{"formula": "CaMgSn2Al intermetallic", "sg": "I-4m2, No. 119", "xc": "r²SCAN", "density of states within about 0.2 eV of the Fermi energy [states/eV per atom]": 0.296}
{"formula": "Zr5C4O", "sg": "R-3m", "xc": "HSE12s", "density of states within about 0.2 eV of the Fermi energy [states/eV per atom]": 0.249}
{"formula": "PtCo3Ni intermetallic", "sg": "R3m, No. 160", "case": "uniaxially strained by -0.75% along [010]", "xc": "PBEsol", "density of states within about 0.2 eV of the Fermi energy [states/eV per atom]": 1.126, "spin polarization around the Fermi energy [%]": -71.48, "maximum spin magnetic moment on a single atom [μ_B]": 1.799, "strain energy E_s [meV/atom]": 0.748, "uniaxial stress σ (positive in tension) [GPa]": -2.668}
{"formula": "ordered Cs0.5Rb0.5NaCdO2", "sg": "C2, No. 5", "case": "ε_biax = -2.4% in the (001) plane", "xc": "r²SCAN", "d_max from Cd to its first coordination shell [Å]": 2.254, "ε_zz (z normal to the (001) plane) [%]": 2.817}